Computed values

Crystal; Space group; Method; Result; expt.
CNS2Y4; No. 164; DFT (r2SCAN); "field gradient Vzz (S) 2.12 ×10²¹ V/m²; field gradient's asymmetry (S) 0.00; quadrupole coupling size (S) 3.56 MHz; highest NQR line (S) 1.78 MHz"; -
ZrNiZn5; P4/mmm; DFT (r2SCAN); "states at the Fermi level per eV per atom of its element (Zr 4d) 1.07; states at the Fermi level per eV per atom of its element (Ni 3d) 0.37; states at the Fermi level per eV per atom of its element (Zn 3d) 0.009"; -
Ac2NiRhO6; P21/c; r2SCAN+U; magnetic moment 0.00 μB per atom; -
Ge2PdY3Zn3; No. 189; DFT (r2SCAN); resistivity times mean free path along worst axis 37.0 ×10⁻¹⁶ Ω m²; -
BaNiSn2; No. 166; DFT (r2SCAN); bulk modulus 56 GPa; -
AlAs2NaO7; No. 14; DFT (r2SCAN); "electron density of states mass 0.47 m_e; effective density of conduction states at 300 K 8e+18 per cm³; distance to the next conduction band 1.40 eV; hole mass 5.5 m_e; hole density of states mass 6.9 m_e; effective density of valence states at 300 K 4.6e+20 per cm³"; -
Ca3PdSb3; No. 12; r2SCAN+rVV10; "plasma frequency 2.39 eV; rms Fermi velocity 3.86 ×10⁵ m/s; resistivity times mean free path 36.7 ×10⁻¹⁶ Ω m²; lowest plasma frequency 1.66 eV; highest plasma frequency 2.89 eV; resistivity times mean free path along best axis 27.7 ×10⁻¹⁶ Ω m²"; -
Al4Cr2Sc; No. 139; DFT (r2SCAN); "colour CIELAB (L*) 76; colour CIELAB (a*) 2; colour CIELAB (b*) 0.00; colour CIELAB (C*) 2"; -
TaPd6Ag; P4/mmm; DFT (r2SCAN); "reflectance (450 nm) 63 %; reflectance (550 nm) 65 %; reflectance (633 nm) 65 %; reflectance (650 nm) 63 %"; -
TlSrSmBr6; P-31c; r2SCAN+rVV10; formation energy -1.94 eV per atom; -
Co2PtSc4; No. 166; DFT (r2SCAN); volume 17.8 Å³ per atom; -
CuIn3Pt2Sc3; No. 189; DFT (r2SCAN); "electrons per atom (filled shells, In 5s) 1.2; band centre from the Fermi level (filled shells, In 5s) -6.07 eV; electrons per atom (filled shells, In 5p) 2.5; band centre from the Fermi level (filled shells, In 5p) -2.89 eV"; -
Zn2Sn; Cmcm; DFT (r2SCAN); "nearest neighbours (Zn–Zn) 2.67 Å; nearest neighbours (Zn–Sn) 2.79 Å"; -
Ca3Ge3Pd; No. 63; DFT (r2SCAN); "absorption of a small sphere in water (400 to 700 nm) 18 μm²/μm³; absorption of a small sphere in water (700 to 1350 nm) 4.4 μm²/μm³"; -
PuRa3Se7; No. 44; r2SCAN+rVV10; "hole mass (along a) 1.3 m_e; hole mass (along b) 1.4 m_e; hole mass (along c) 5.8 m_e"; -
CuPbRbS2; No. 13; r2SCAN+rVV10; formation energy -0.73 eV per atom; -
B2OsY; No. 62; DFT (r2SCAN); "nearest neighbours (B–B) 1.78 Å; nearest neighbours (Os–B) 2.23 Å; nearest neighbours (Y–B) 2.61 Å"; -
Au2CaSrZn2; No. 164; DFT (r2SCAN); "daylight through a 10 nm film 37 %; width of hyperbolic range 0.00 eV; mean interband ε2 from 800 to 2500 nm 22"; -
Fe3Pt4Ag; P4/mmm; DFT (r2SCAN); "unscreened plasma energy of free electrons 6.44 eV; least unscreened plasma energy over polarisations 5.14 eV; lowest plasmon 22.95 eV; plasmonic quality −ε1/ε2 at 633 nm 0.05; sunlight absorbed by an opaque piece 35 %; daylight through a 10 nm film 17 %"; -
Co2GeO4; No. 166; r2SCAN+U; bulk modulus 196 GPa; Co2GeO4 (Fd-3m): bulk modulus 192 GPa
C20H14Co; No. 2; r2SCAN+rVV10; "energy above hull 202 meV/atom; cohesive energy 5.41 eV/atom; density 1.63 g/cm³"; -
F6H18N4O10S2Te2; No. 1; r2SCAN+rVV10; "mean Bader charge (N) -1.18 e; mean Bader charge (H) 0.53 e; mean Bader charge (Te) 2.64 e; mean Bader charge (S) 4.06 e; mean Bader charge (O) -1.38 e; mean Bader charge (F) -0.73 e"; -
Br6CsLiRe; No. 163; r2SCAN+rVV10; sizes of spin moments (with spin-orbit coupling, Re) 1.92 μB; -
Ir3NbTi4; No. 47; DFT (r2SCAN); "elastic constant (C11) 248 GPa; elastic constant (C12) 183 GPa; elastic constant (C13) 165 GPa; elastic constant (C22) 327 GPa; elastic constant (C23) 165 GPa; elastic constant (C33) 320 GPa"; -